Simulation summary

CoAl (No. 221), cobalt atoms randomly occupying aluminum lattice sites, defect concentration 6% on the Al sublattice, 2.8 per 100 sites overall, FM starting configuration by DFT-PBEsol → d_min(Al–Al) 2.80 Å, minimum interatomic distance r_min for Al-Co pairs 2.40 Å, d_min(Co–Co) 2.38 Å